ordered Zr₀.₅Hf₀.₅SeTe [P2/m, No. 10] | r²SCAN+rVV10 | density of states within about 0.2 eV of the Fermi level 0.093 states/eV per atom
ordered ZrIn₀.₅Al₀.₅ [P4/mmm, No. 123] | r2SCAN | density of states within about 0.2 eV of the Fermi level 0.629 states/eV per atom | mean Fermi velocity 4.264 10⁵ m/s
Zn₂AuZr₃ [P4/mmm, No. 123] | r2SCAN | density of states within about 0.2 eV of the Fermi level 0.683 states/eV per atom | Drude plasma energy (mean over directions) 3.280 eV | Drude plasma energy (in the basal plane) 3.531 eV | Drude plasma energy (along c) 2.709 eV | resistivity times mean free path, ρλ (mean over directions) 17.26 10⁻¹⁶ Ω m² | resistivity times mean free path, ρλ (in the basal plane) 15.21 10⁻¹⁶ Ω m²
Cu [Fm-3m], -1% uniaxial strain along [110] | PBEsol | density of states within about 0.2 eV of the Fermi level 0.299 states/eV per atom | mean Fermi velocity 10.86 10⁵ m/s | Drude plasma energy (mean over directions) 9.094 eV | resistivity times mean free path, ρλ (mean over directions) 6.506 10⁻¹⁶ Ω m² | energy relative to the unstrained cell 0.498 meV/atom | uniaxial stress, positive in tension -1.547 GPa; vs measured: unstrained Cu (Fm-3m): plasma energy 9.3 eV (bulk, Drude parameter)
RuNbCN [Amm2], on the lattice of RuMoCN | HSE06 | density of states within about 0.2 eV of the Fermi level 0.388 states/eV per atom
Nb₅Ti [Cmmm, No. 65] | HSE03 | density of states within about 0.2 eV of the Fermi level 1.226 states/eV per atom
Cu₅AgRu₂ [P4/mmm, No. 123] | MS1 | density of states within about 0.2 eV of the Fermi level 0.455 states/eV per atom
YNbSi [P4/nmm] | OFR2 | density of states within about 0.2 eV of the Fermi level 1.038 states/eV per atom
TiNb3C2P2 [P3m1] | r²SCAN+SOC | density of states within about 0.2 eV of the Fermi level 0.274 states/eV per atom
In₂Mg₂NaBa [P3̄m1, No. 164], same cell size and shape as BaCaMg₂In₂ | LDA | density of states within about 0.2 eV of the Fermi level 0.669 states/eV per atom
PtFrH₂ [Cmcm, No. 63] | r²SCAN+D3(BJ) (remark: doubtful: the k-mesh, or the interpolation on it, may be too coarse) | density of states within about 0.2 eV of the Fermi level 0.129 states/eV per atom
Rh₂NiTi₃ [P4/mmm, No. 123], same cell size and shape as Ti₃IrRh₂ | r2SCAN | density of states within about 0.2 eV of the Fermi level 1.255 states/eV per atom
Ta₂W₅Nb [I4/mmm, No. 139], same cell size and shape as NbW₅Mo₂ | PBEsol | density of states within about 0.2 eV of the Fermi level 0.447 states/eV per atom
InAl3N2As2 [Cm] | v2-sregTM | density of states within about 0.2 eV of the Fermi level 0.105 states/eV per atom
Li₂ScSb [P4/mmm, No. 123] | rev-vdW-DF2 | density of states within about 0.2 eV of the Fermi level 0.339 states/eV per atom | mean Fermi velocity 3.886 10⁵ m/s
ordered Cd₁.₅Zn₀.₅In [P4/mmm, No. 123] | PBEsol | density of states within about 0.2 eV of the Fermi level 0.371 states/eV per atom | Drude plasma energy (mean over directions) 9.240 eV | Drude plasma energy (in the basal plane) 9.600 eV | Drude plasma energy (along c) 8.474 eV | resistivity times mean free path, ρλ (mean over directions) 8.288 10⁻¹⁶ Ω m² | resistivity times mean free path, ρλ (in the basal plane) 7.822 10⁻¹⁶ Ω m²
AlGa₄N₂As₃ [R3m, No. 160] | rMS-RPBEl | density of states within about 0.2 eV of the Fermi level 0.101 states/eV per atom
Zr₃MgN [Pmmm, No. 47], -3.6% equibiaxial strain in (100), other strain components zero | HSE06 | density of states within about 0.2 eV of the Fermi level 0.366 states/eV per atom | energy relative to the unstrained cell 46.19 meV/atom | mean in-plane stress, positive in tension -11.86 GPa
TaNbAl [I4mm] | HSE12s | density of states within about 0.2 eV of the Fermi level 0.839 states/eV per atom | mean Fermi velocity 3.221 10⁵ m/s
Ag₂Al [I4/mmm, No. 139] | optB88-vdW | density of states within about 0.2 eV of the Fermi level 0.250 states/eV per atom | mean Fermi velocity 11.16 10⁵ m/s
MoPt2Ni [P4/mmm] | AM05 | density of states within about 0.2 eV of the Fermi level 1.071 states/eV per atom | mean Fermi velocity 3.917 10⁵ m/s
Cu₃AsS₄ [P4̄3m, No. 215], (001) in-plane biaxial strain of +0.8% | PBEsol | density of states within about 0.2 eV of the Fermi level 0.318 states/eV per atom | energy relative to the unstrained cell 0.604 meV/atom | mean in-plane stress, positive in tension 0.678 GPa
In₂ZnNb [P4/mmm, No. 123] | LDA | density of states within about 0.2 eV of the Fermi level 0.705 states/eV per atom | mean Fermi velocity 4.089 10⁵ m/s
La₃GeTe₂ [P3̄m1, No. 164] | WC | density of states within about 0.2 eV of the Fermi level 0.397 states/eV per atom
InAgTiMg [P4mm, No. 99] | PBEsol | density of states within about 0.2 eV of the Fermi level 0.689 states/eV per atom | mean Fermi velocity 3.525 10⁵ m/s | shear modulus (Hill average) 36.40 GPa | Young's modulus (Hill average) 94.95 GPa | elastic constant C11 122.4 GPa | elastic constant C12 51.49 GPa
Hf₃Te₂ [I4/mmm, No. 139], (001) in-plane biaxial strain of +0.75% | r²SCAN+D3(BJ) | density of states within about 0.2 eV of the Fermi level 0.456 states/eV per atom | energy relative to the unstrained cell 1.848 meV/atom | mean in-plane stress, positive in tension 1.672 GPa
MoHf₂ [Cmcm, No. 63] | HSE12 | density of states within about 0.2 eV of the Fermi level 0.679 states/eV per atom
Pt₃TeS₂Se₃ [P3m1, No. 156] | HSE06+D3(BJ) (remark: doubtful: it relaxed to a cell whose proportions differ from the given one's by over 8%) | density of states within about 0.2 eV of the Fermi level 0.202 states/eV per atom
Rh₂Ti [P6₃/mmc, No. 194] | r2SCAN | density of states within about 0.2 eV of the Fermi level 0.559 states/eV per atom | Drude plasma energy (mean over directions) 4.029 eV | Drude plasma energy (in the basal plane) 3.300 eV | Drude plasma energy (along c) 5.189 eV | resistivity times mean free path, ρλ (mean over directions) 13.55 10⁻¹⁶ Ω m² | resistivity times mean free path, ρλ (in the basal plane) 21.60 10⁻¹⁶ Ω m²
B11 AgTi | revTPSS | density of states within about 0.2 eV of the Fermi level 0.443 states/eV per atom | mean Fermi velocity 4.130 10⁵ m/s
TaSi₄C₅ [P3m1, No. 156] | HSE06 | density of states within about 0.2 eV of the Fermi level 0.194 states/eV per atom
IrTa [I4₁/amd, No. 141] | r²SCAN-L | density of states within about 0.2 eV of the Fermi level 0.566 states/eV per atom | mean Fermi velocity 4.649 10⁵ m/s